an interstitial Cl atom beneath the θ-CuAl2(001) surface with Al termination (1.4 Cl atoms/nm², most stable site 2.15 to 5 Å deep) was studied in rev-vdW-DF2 (remark: metastable, as a structure with a displaced host atom lies lower), where its height of Cl above the clean surface's top atoms equals -3.93 Å, its distance from Cl to the nearest Al equals 2.33 Å and its Bader charge of Cl equals -1.16 e.